According to transition-state theory on RPBE with r2SCAN+rVV10's prefactor, a single tungsten adatom on tungsten (110) with gold on a quarter of the top-layer lattice sites (remark: not checked against measurements; the added element's arrangement is assumed) has a rate per path of hopping in the easiest direction (25 °C) of 3.9e-15 s⁻¹, a rate per path of hopping in the easiest direction (100 °C) of 9.6e-10 s⁻¹, a rate per path of hopping in the easiest direction (250 °C) of 0.0013 s⁻¹ and a rate per path of hopping in the easiest direction (400 °C) of 3.4 s⁻¹.